First-principles data

r2SCAN+rVV10 predicts that a Hf atom (in C6H17HfN2O; bonded to 2 N and O, and to 3 O of the surface) of the adsorbed product of the step O-Hf(NEtMe)3* + H2O → O-Hf(NEtMe)2(OH)* + HNEtMe (earlier: Hf(NEtMe)4 binds at O-H and loses NEtMe as HNEtMe) on hydroxylated (0001) slab of hexagonal La2O3 (OH coverage: 10.0 nm⁻²) (coverage 0.83 per nm²) (remark: one of several forms of this termination; the surface is metastable, as it has a lower form; the product may have lower forms) has a minimum Hf–N bond length of 2.06 Å, a Hf-N bond length (max) of 2.15 Å, a d(Hf–O) of 2.08 Å, a min. Hf-O bond length (to surface) of 1.99 Å, a max. Hf-O bond length (adsorbate-substrate) of 2.63 Å and a vertical distance above the highest heavy atom of the adsorbate-free surface of 1.2 Å.